DFT results

[HSE06//r2SCAN+rVV10] N-covered InP(110) at a coverage of 1.4 N atoms/nm², starting from the clean surface, removal of one surface atom as In(g), 1.47 nm² cell (remark: not checked against measurements; a rebuilt layer, which a real surface needn't reach; an upper bound; this coverage is unstable against its neighbours, or a lower structure was missed): energy of removal at the most favourable site found, using surface ligands where any are needed = 2.76 eV
[r2SCAN+rVV10] initially bare Si(111), with adatoms and rest atoms (2×2), after adsorbing 11.7 Br per nm², removal of one surface atom as SiBr3(g), 1.53 nm² cell (remark: not checked against measurements; a rebuilt layer, which a real surface needn't reach; an upper bound; this coverage is unstable against its neighbours, or a lower structure was missed): energy of removal at the most favourable site found, using surface ligands where any are needed = 1.18 eV
[HSE06//r2SCAN+rVV10] initially bare tetragonal SrTiO3(001), TiO2-ended, after adsorbing 5.0 HBr per nm², removal of one surface atom as TiBr4(g), 1.21 nm² cell (remark: not checked against measurements; a rebuilt layer, which a real surface needn't reach; an upper bound): energy of removal at the most favourable site found, using surface ligands where any are needed = 4.21 eV
[rev-vdW-DF2//r2SCAN+rVV10] rearranged form of fluorinated hexagonal La2O3(0001), with F, after replacing 2.5 O per nm² by 2 F each, removal of one surface atom as LaF3(g), 1.20 nm² cell (remark: not checked against measurements; a rebuilt layer, which a real surface needn't reach; an upper bound): energy of removal at the most favourable site found, using surface ligands where any are needed = 4.24 eV
[r2SCAN+rVV10] Cl-covered GaN(10-10) at a coverage of 8.1 Cl atoms/nm², starting from the clean surface, removal of one surface atom as GaCl3(g), 0.99 nm² cell (remark: not checked against measurements; a rebuilt layer, which a real surface needn't reach; an upper bound): energy of removal at the most favourable site found, using surface ligands where any are needed = 3.06 eV
[RPBE//r2SCAN+rVV10] HCl-adsorbed rutile GeO2(110) (surface density 8.4 HCl nm⁻², no preadsorbed species), removal of one surface atom as GeCl4(g), 1.07 nm² cell (remark: not checked against measurements; an upper bound; sensitive to the slab's thickness): energy of removal at the most favourable site found, using surface ligands where any are needed = -2.10 eV
[rev-vdW-DF2//r2SCAN+rVV10] clean Si0.5Ge0.5(100)-p(2×2) with asymmetric dimers after uptake of 6.5 H/nm², removal of one surface atom as GeH4(g), 1.23 nm² cell (remark: not checked against measurements; an upper bound; one random arrangement of the alloy): energy of removal at the most favourable site found, using surface ligands where any are needed = 4.47 eV
[r2SCAN+rVV10] rearranged form of bare C54-TiSi2(001), after adsorbing 11.5 F per nm², removal of one surface atom as Ti(g), 1.57 nm² cell (remark: not checked against measurements; a rebuilt layer, which a real surface needn't reach; an upper bound): energy of removal at the most favourable site found, using surface ligands where any are needed = 7.23 eV